Simulation summary

crystal  case  functional  remark  result
amorphous In-Zn mixed oxide with a molar In-to-Zn ratio of 5:1  O atom (bonded to 4 In at 2.18 to 2.28 Å) (the higher in coupling of 2 such), defect-free quenched configuration #6  HSE06 on r²SCAN geometries  such values missed their lab check; a learned potential made the glass  ¹⁷O QCC (C_Q) 1.90 MHz
amorphous Ga2O3  O atom (bonded to 3 Ga; 1.96 Å from the defect) at an O vacancy holding one H (charge +1; as H on metal; the missing O was bonded to 3 Ga; nearest metals Ga at 1.7 Å, Ga at 2.1 Å, Ga at 2.3 Å, Ga at 3.3 Å and Ga at 3.3 Å)  LAK on r²SCAN geometries  such values missed their lab check; a learned potential made the glass  ¹⁷O QCC (C_Q) 4.73 MHz
amorphous In-Ga-Zn-O (In:Ga:Zn = 2:1:3)  O atom (bonded to 2 In and 2 Zn; 3.29 Å from the defect) at an O vacancy (charge 0; the missing O was bonded to 2 In and 2 Zn; nearest metals In at 1.6 Å, Zn at 1.8 Å, In at 2.3 Å, Zn at 2.5 Å and Zn at 3.4 Å)  LAK on r²SCAN geometries  such values missed their lab check; a learned potential made the glass  ¹⁷O QCC (C_Q) 2.57 MHz
amorphous In-Zn mixed oxide with a molar In-to-Zn ratio of 1:5  O atom (bonded to 4 Zn at 1.88 to 1.99 Å), defect-free quenched configuration #5  HSE06 on r²SCAN geometries  such values missed their lab check; a learned potential made the glass  ¹⁷O QCC (C_Q) -1.62 MHz
amorphous Ga-Zn mixed oxide with a molar Ga-to-Zn ratio of 1:2  O atom (bonded to 1 Ga and 3 Zn; 3.07 Å from the defect) at an O vacancy (charge +2; the missing O was bonded to 1 Ga and 2 Zn; nearest metals Zn at 2.1 Å, Zn at 2.1 Å, Ga at 2.5 Å, Zn at 2.9 Å and Zn at 3.3 Å)  HSE06 on r²SCAN geometries  such values missed their lab check; a learned potential made the glass; includes a lasting rearrangement of the glass  ¹⁷O QCC (C_Q) -2.90 MHz
amorphous In-Ga mixed oxide with a molar In-to-Ga ratio of 1:1  O atom (of a hydroxyl; neighbours Ga at 2.01 Å (which has 5 O), In at 2.13 Å (5 O), In at 2.44 Å (6 O); H at 0.982 Å; 0.98 Å from the defect) at interstitial H (charge -1; as a hydroxyl; nearest metals Ga at 2.3 Å, Ga at 2.5 Å, In at 2.6 Å, Ga at 2.6 Å and In at 2.9 Å)  LAK on r²SCAN geometries  such values missed their lab check; a learned potential made the glass; metals trap two of the electrons, and in HSE06 such forms are almost never as stable as charge +1; includes a lasting rearrangement of the glass  ¹⁷O QCC (C_Q) -6.07 MHz; quadrupolar asymmetry parameter η_Q 0.48
amorphous Ga-Zn mixed oxide with a molar Ga-to-Zn ratio of 2:1  O atom (neighbours Ga at 1.86 Å (which has 4 O), Ga at 1.89 Å (4 O), Ga at 2.00 Å (4 O); 2.58 Å from the defect) at an O vacancy holding one H (charge +1; as H on metal; the missing O was bonded to 2 Ga and 1 Zn; nearest metals Ga at 1.7 Å, Zn at 1.8 Å, Ga at 3.0 Å, Zn at 3.3 Å and Ga at 3.5 Å)  LAK on r²SCAN geometries  such values missed their lab check; a learned potential made the glass  ¹⁷O QCC (C_Q) 5.04 MHz; quadrupolar asymmetry parameter η_Q 0.13
amorphous In-Ga-Zn oxide (In:Ga:Zn = 1:3:6)  O atom (bonded to 2 In and 1 Ga; 2.74 Å from the defect) at an O vacancy holding two H (charge 0; as two H on metals; the missing O was bonded to 2 Ga and 1 Zn; nearest metals Ga at 1.8 Å, Ga at 1.9 Å, Zn at 2.5 Å, Ga at 2.6 Å and Zn at 3.2 Å)  r²SCAN  such values missed their lab check; a learned potential made the glass  ¹⁷O QCC (C_Q) 3.97 MHz; quadrupolar asymmetry parameter η_Q 0.31
amorphous In-Ga mixed oxide with a molar In-to-Ga ratio of 2:1  O atom (neighbours Ga at 1.84 Å (which has 4 O), In at 2.18 Å (6 O), In at 2.20 Å (5 O); 2.19 Å from the defect) at an O vacancy (charge +2; the missing O was bonded to 2 In and 1 Ga; nearest metals In at 2.0 Å, In at 2.1 Å, Ga at 2.4 Å, In at 2.9 Å and Ga at 3.4 Å)  LAK on r²SCAN geometries  such values missed their lab check; a learned potential made the glass; includes a lasting rearrangement of the glass  ¹⁷O QCC (C_Q) 4.92 MHz; quadrupolar asymmetry parameter η_Q 0.19
amorphous In-Ga oxide (In:Ga = 1:2)  O atom (bonded to 2 In and 1 Ga; 3.66 Å from the defect) at interstitial H (charge +1; as a hydroxyl; nearest metals Ga at 2.4 Å, Ga at 2.4 Å, Ga at 3.0 Å, Ga at 3.1 Å and In at 3.4 Å)  HSE06 on r²SCAN geometries  such values missed their lab check; a learned potential made the glass  ¹⁷O QCC (C_Q) 4.27 MHz
amorphous In-Ga-Zn-O (In:Ga:Zn = 2:3:1)  O atom (bonded to 3 In and 1 Ga; 3.15 Å from the defect) at an O vacancy holding one H (charge +1; as H on metal; the missing O was bonded to 2 In and 2 Ga; nearest metals In at 2.1 Å, Ga at 2.2 Å, Ga at 2.4 Å, In at 2.5 Å and Zn at 2.9 Å)  r²SCAN  such values missed their lab check; a learned potential made the glass  ¹⁷O QCC (C_Q) 3.20 MHz; quadrupolar asymmetry parameter η_Q 0.22
amorphous In-Ga-Zn oxide (In:Ga:Zn = 1:1:2)  O atom (bonded to 1 In, 1 Ga and 1 Zn; 3.74 Å from the defect) at an O vacancy (charge +2; the missing O was bonded to 2 Ga and 1 Zn; nearest metals Zn at 2.6 Å, Ga at 2.9 Å, Ga at 3.0 Å, Zn at 3.1 Å and Zn at 3.2 Å)  LAK on r²SCAN geometries  such values missed their lab check; a learned potential made the glass; includes a lasting rearrangement of the glass  ¹⁷O QCC (C_Q) 3.86 MHz
amorphous In-Ga-Zn oxide (In:Ga:Zn = 10:1:1)  O atom (bonded to 1 In, 1 Ga and 1 Zn; to 2 In and 1 Ga without the defect; 2.85 Å from the defect) at interstitial H (charge -1; as a hydroxyl; nearest metals Ga at 2.5 Å, In at 2.7 Å, In at 2.9 Å, In at 2.9 Å and In at 2.9 Å)  LAK on r²SCAN geometries  such values missed their lab check; a learned potential made the glass; metals trap two of the electrons, and in HSE06 such forms are almost never as stable as charge +1  ¹⁷O QCC (C_Q) -4.42 MHz
amorphous In-Ga oxide (In:Ga = 1:5)  O atom (bonded to 1 In and 2 Ga at 1.85 to 2.48 Å), defect-free, quenched sample 6  HSE06 on r²SCAN geometries  such values missed their lab check; a learned potential made the glass  ¹⁷O QCC (C_Q) 4.68 MHz
a-InGaZnO4 (cooling rate 3 K/ps)  O atom (bonded to 1 In and 2 Ga; 3.09 Å from the defect) at an O vacancy (charge 0; the missing O was bonded to 1 In, 1 Ga and 1 Zn; nearest metals Ga at 1.6 Å, Zn at 1.6 Å, In at 1.9 Å, Ga at 3.5 Å and Ga at 3.6 Å)  r²SCAN  such values missed their lab check; a learned potential made the glass  ¹⁷O QCC (C_Q) 5.83 MHz; quadrupolar asymmetry parameter η_Q 0.10
amorphous In-Ga mixed oxide with a molar In-to-Ga ratio of 3:1  O atom (bonded to 3 In; 2.81 Å from the defect) at interstitial H (charge -1; as H on metal; nearest metals In at 1.8 Å, In at 2.1 Å, In at 2.8 Å, In at 2.9 Å and In at 3.5 Å)  HSE06 on r²SCAN geometries  such values missed their lab check; a learned potential made the glass; usually not the lowest form at this charge  ¹⁷O QCC (C_Q) 5.84 MHz